Simulation summary

Crystal	Space group	System	Method	Result
Co	P63/mmc, no. 194	(0001) cleavage through a layer of substitutional Ga on Co sites, 1 Ga per 4 primitive in-plane unit cells (planar density 4.78 × 10¹⁴ cm⁻²), electrically neutral cell, fracture plane between layers initially 1.98 Å apart	GGA-PBEsol	traction at a rigid opening displacement of 2.2 Å 5.10 GPa
Si	Fd-3m	cleavage through a sheet of Ge on Si sites in the (111) plane, 1.95 Ge per nm² or 1 per 4 primitive cells of the plane, neutral cell, cut between atomic planes 2.36 Å apart	r²SCAN	traction at a rigid opening displacement of 0.25 Å 16.8 GPa; traction at a rigid opening displacement of 0.45 Å 21.2 GPa; traction at a rigid opening displacement of 0.6 Å 21.9 GPa; traction at a rigid opening displacement of 0.65 Å 21.8 GPa; traction at a rigid opening displacement of 0.9 Å 20.2 GPa; traction at a rigid opening displacement of 1.4 Å 13.5 GPa
Al	Fm-3m, no. 225	cleavage fracture on (311) planes, cleaved between atomic layers spaced 1.20 Å apart	r²SCAN	traction at a rigid opening displacement of 1.4 Å 7.77 GPa; traction at a rigid opening displacement of 1.9 Å 4.72 GPa; traction at a rigid opening displacement of 2.6 Å 2.31 GPa; traction at a rigid opening displacement of 3.6 Å 0.77 GPa
Cu	Fm-3m, no. 225	(111) cleavage through a layer of substitutional Mg on Cu sites, 1 Mg per 4 primitive in-plane unit cells (planar density 4.52 × 10¹⁴ cm⁻²), electrically neutral cell, fracture plane between layers initially 2.06 Å apart	r²SCAN	traction at a rigid opening displacement of 2.2 Å 3.76 GPa